bare TiN(100), TiI4 adsorbed on a full inhibitor layer of butanethiol (bound by BuSH → C4H9S* + ½ H2; 5.6 per nm²), less one molecule per cell,, 1.78 nm² cell by transition-state theory on optB88-vdW//r²SCAN+rVV10 (remark: not checked against measurements; the reference layer relaxed to a lower form; with estimated vibrations) => log10(k_des/s⁻¹) for molecular desorption at 250 °C 11.7, log10(k_des/s⁻¹) for molecular desorption at 400 °C 13.0